DFT results

orthorhombic SnCu2Te3 in Imm2, (010) plane strained biaxially by +3% / HSE12s / E(ε) − E(0) 14.48 meV atom⁻¹ / mean in-plane stress (negative in compression) 2.541 GPa
monoclinic InTl2Sc6S3 in C2/m / r2SCAN / mass density 5.869 g/cm³ / average distance from each atom to its closest neighbor 2.678 Å / cell parameter a 6.222 Å / lattice constant b 10.78 Å / unit-cell parameter c 7.785 Å / cell angle beta (conventional cell) 105.4 °
hexagonal Hf2SiO in P6_3/mmc, (0001) plane strained biaxially by +0.5% / r2SCAN (remark: without LO-TO splitting) / highest optical phonon frequency at Γ 454 cm-1
monoclinic Sn2Be2P3Sb in C2 / PBEsol+D3(BJ) / orientationally averaged effective hole mass (harmonic average) 0.164 m_e
GeBiTe3 in P-31m / HSE06+D3(BJ) / calculated band gap Eg 0.82 eV
monoclinic Tl2Fr2I3Br in Pm / PBEsol (remark: doubtful) / orientationally averaged effective hole mass (harmonic average) 0.976 m_e
orthorhombic Sb2ZrO5 in Cmc2_1 / r2SCAN (remark: without LO-TO splitting) / highest optical phonon frequency at Γ 821 cm-1
rhombohedral HfGa2MgO6 in R3 / r2SCAN / formation energy per atom -2.71 eV per atom
tetragonal MgNaCsSe2 in I-4m2 / LDA (remark: without LO-TO splitting) / highest optical phonon frequency at Γ 283 cm-1
monoclinic SnInAg10 in C2/m, (001) plane strained biaxially by +1.5% / PBEsol (remark: doubtful) / density of states N(E) averaged over approximately EF ± 0.4 eV 0.264 states/eV per atom / E(ε) − E(0) 1.041 meV atom⁻¹
orthorhombic PdCs2O2 in Cmc2_1 / MACE-MPA-0 (machine-learned potential) / formation energy per atom -1.00 eV per atom
KMgVO4 in Cmcm / PET-OMAD-S (machine-learned potential) / atomic volume 13.2 Å^3/atom
In2Al3As4Bi in R3m / PET-OMAD-S (machine-learned potential) / compression modulus 55 GPa
Cd2Mg3ZnS6 in Cm / HSE06 / calculated band gap Eg 3.16 eV
tetragonal Li2ZrHf in P4mm / r2SCAN+SOC / formation energy per atom 0.10 eV per atom
Ti2TaAl3 in P2/m / r2SCAN / atomic volume 16.2 Å^3/atom
tetragonal GaNi2Pd in P4/mmm / WC / calculated band gap Eg 0.00 eV
orthorhombic Cu3BaO4 in Cmmm / PBEsol (remark: doubtful: two programs disagree under PBEsol) / net spin moment 0.06 μ_B/atom
orthorhombic AlYO3, (001) plane strained biaxially by -2.4% / r2SCAN / first-shell Y bond distance (max.) 2.557 Å / (001) out-of-plane strain 1.711 %
rhombohedral LiLaSTe in R-3m, (10-10) plane strained biaxially by -0.75% / PBEsol / atomic volume 26.5 Å^3/atom
tetragonal LaBa3N4 in I4/mmm / r2SCAN / density of states N(E) averaged over approximately EF ± 0.2 eV 0.365 states/eV per atom
Mg4ZnS2Se3 in Imm2, +1.5% biaxial strain in the (001) plane / r2SCAN+D4 / atomic volume 24.0 Å^3/atom
triclinic RbBr3 in P-1 / PBEsol / atomic volume 41.4 Å^3/atom
tetragonal ZnHg3La4 in P4/mmm, at 8 GPa / HISS / calculated band gap Eg 0.00 eV
BaPbF6 in R-3, +6.75% shear strain between [1-100] and [0001] / PBEsol / E(ε) − E(0) 3.168 meV atom⁻¹ / shear stress component 1.010 GPa
triclinic BiTlNa2IBr5 in P1 / r2SCAN / mass density 4.620 g/cm³ / average distance from each atom to its closest neighbor 2.945 Å / cell parameter a 7.556 Å / lattice constant b 7.622 Å / unit-cell parameter c 8.211 Å / mean interatomic distance between iodine and its 4 nearest neighbouring atoms 3.222 Å
ScInWO6 in P-31c / r2SCAN / calculated band gap Eg 3.06 eV
tetragonal AuSrSi3 in I4mm / r2SCAN / bulk resistivity at room temperature 23.1 μΩ·cm
orthorhombic Co2Mo in Immm, +3% (001) biaxial strain, out-of-plane dimension fixed / r2SCAN / net spin moment 0.87 μ_B/atom
BaZnGa in C2/m / PBEsol / formation energy per atom -0.34 eV per atom
monoclinic NaSbO2 in C2/c / r2SCAN+D3(BJ)-ATM / effective mass of electrons 0.41 m_e
monoclinic Nb2TiZrN2 in Pm / r2SCAN / e-ph coupling constant 0.300 / electron mean free path at room temperature 6.306 nm